V-Zn-In compound VZn2In (P4/mmm, #123) | DFT-r2SCAN | 3d orbital population per V atom (occupied states): 4.2 | E_F-referenced center of mass of the occupied V 3d partial DOS: -1.61 eV | 3d orbital population per Zn atom (occupied states): 10 | E_F-referenced center of mass of the occupied Zn 3d partial DOS: -7.75 eV | 5s orbital population per In atom (occupied states): 1.4 | E_F-referenced center of mass of the occupied In 5s partial DOS: -6.59 eV
Ho-Co-Sn compound HoCoSn (Pnma, #62) | DFT-r2SCAN | shortest Co–Sn distance: 2.63 Å | shortest Ho–Co distance: 2.94 Å
PdSbF6 (Fm-3m, #225) | DFT-r2SCAN | plasma frequency ω_p: 1.18 eV | Fermi-surface rms average of v_F: 3.05 ×10⁵ m/s | ρ_0 × λ: 127 ×10⁻¹⁶ Ω m² | transport spin polarization P_t: -49 %
Sr2Ca6Pt (Fm-3m) | DFT-r2SCAN | ε′(633 nm): -8.0 | optical dielectric constant (imaginary part, 633 nm): 6.6